First-principles data

Zn₄Cu₆VTa in I4/mmm, no. 139 / DFT-r2SCAN (remark: doubtful) / enthalpy of mixing ΔH_mix from the P4/mmm end members TaCu₃Zn₂ and VCu₃Zn₂: -0.643 meV/atom